Calculated properties

## ordered ZnS0.4Te0.6 [R3m], -2.25% uniaxial strain along [1-100]
PBEsol results
strain averaged over the two transverse directions: 0.656 %

## ordered NiIn0.25Ga0.25Al0.5 [Pmmm]
PET-OMat-S (machine-learned potential) results
enthalpy of formation: -0.4 eV per atom

## Fe3Mn6GeSi2 [P-3m1]
WC results
DOS near EF (about ±0.4 eV): 0.963 states/eV per atom
spin polarisation near the Fermi level: 16.78 %
maximum site-projected spin moment: 2.131 Bohr magnetons

## SnGe2N4 [R3m]
PBEsol results
c33: 431.2 GPa
c44: 114.3 GPa
Hill-averaged Poisson ratio: 0.246
Vickers hardness (empirical model): 18.92 GPa
longitudinal sound velocity vl (polycrystalline): 7.370 km/s
polycrystalline transverse sound velocity: 4.275 km/s